Calculated properties

| Crystal | Case | Method | Remark | Result |
|---|---|---|---|---|
| a-Ga-Zn-O (cation ratio Ga:Zn = 5:1) | Ga atom (bonded to 4 O; 3.96 Å from the defect) at an O vacancy (charge 0; the missing O was bonded to 2 Ga and 1 Zn; nearest metals Ga at 1.4 Å, Ga at 1.6 Å, Zn at 2.3 Å, Ga at 2.8 Å and Ga at 3.2 Å) | DFT (r2SCAN) | such values missed their lab check; a learned potential made the glass | ⁷¹Ga C_Q -23.5 MHz; EFG asymmetry parameter η 0.31 |
| amorphous indium gallium zinc oxide with an atomic ratio of In:Ga:Zn = 2:3:1 | Ga atom (bonded to 4 O; 3.71 Å from the defect) at an O vacancy (charge +2; the missing O was bonded to 1 In, 1 Ga and 1 Zn; nearest metals Zn at 2.3 Å, In at 2.4 Å, Ga at 2.6 Å, In at 3.0 Å and In at 3.2 Å) | DFT (r2SCAN) | such values missed their lab check; a learned potential made the glass; includes a lasting rearrangement of the glass | ⁷¹Ga C_Q -11.3 MHz; EFG asymmetry parameter η 0.83 |
| amorphous Ga-Zn oxide (Ga:Zn = 2:1) | Ga atom (with a share of the trapped electrons; neighbours O at 1.84, 1.85 and 1.95 Å; nearest metal Ga at 2.43 Å; 1.62 Å from the defect) at an O vacancy (charge 0; the missing O was bonded to 2 Ga and 2 Zn; nearest metals Ga at 1.6 Å, Ga at 1.8 Å, Zn at 2.5 Å, Zn at 2.6 Å and Zn at 2.8 Å) | LAK on r2SCAN geometries | such values missed their lab check; a learned potential made the glass | ⁷¹Ga C_Q -19.9 MHz; EFG asymmetry parameter η 0.51 |
| amorphous indium gallium zinc oxide with an atomic ratio of In:Ga:Zn = 1:4:1 | Ga atom (with a share of the trapped electrons; neighbours O at 1.88, 1.95 and 1.97 Å; nearest metal In at 2.91 Å; 1.35 Å from the defect) at an O vacancy with one H 2.6 Å away (charge -1; as H on metal; the missing O was bonded to 1 In and 2 Ga; the metals nearest to the vacant site are Ga at 1.4 Å, In at 1.9 Å, Ga at 2.1 Å, Zn at 3.1 Å and Ga at 3.4 Å) | HSE06 on r2SCAN geometries | such values missed their lab check; a learned potential made the glass; metals trap two of the electrons, and in HSE06 such forms are almost never as stable as charge +1 | ⁷¹Ga C_Q -21.5 MHz; EFG asymmetry parameter η 0.47 |
| amorphous Ga2O3 | Ga atom (bonded to 5 O; 3.06 Å from the defect) at an O vacancy holding one H (charge -1; as H on metal; the missing O was bonded to 3 Ga; nearest metals Ga at 1.9 Å, Ga at 1.9 Å, Ga at 2.0 Å, Ga at 2.6 Å and Ga at 3.2 Å) | DFT (r2SCAN) | such values missed their lab check; a learned potential made the glass; metals trap two of the electrons | ⁷¹Ga C_Q -15.5 MHz; EFG asymmetry parameter η 0.60 |
| amorphous In-Ga oxide (In:Ga = 1:5) | Ga atom (bonded to 4 O at 1.82 to 1.95 Å), defect-free, quenched sample 8 | r2SCAN with semicore states | such values missed their lab check; a learned potential made the glass; the sign means little, as η is near 1 | ⁷¹Ga C_Q 24.0 MHz |
| amorphous In-Ga oxide (In:Ga = 1:2) | Ga atom (bonded to 4 O at 1.86 to 1.92 Å), defect-free, quenched sample 3 | LAK on r2SCAN geometries | such values missed their lab check; a learned potential made the glass | ⁷¹Ga C_Q -11.0 MHz |
| a-Ga-Zn-O (cation ratio Ga:Zn = 1:1) | Ga atom (bonded to 3 O and 1 H; to 4 O without the defect; 1.80 Å from the defect) at an O vacancy holding two H (charge +2; as one H on metal and a hydroxyl; the missing O was bonded to 2 Ga and 1 Zn; nearest metals Ga at 1.9 Å, Ga at 1.9 Å, Ga at 3.5 Å, Zn at 3.8 Å and Ga at 3.8 Å) | HSE06 on r2SCAN geometries | such values missed their lab check; a learned potential made the glass; includes a lasting rearrangement of the glass | ⁷¹Ga C_Q 26.1 MHz |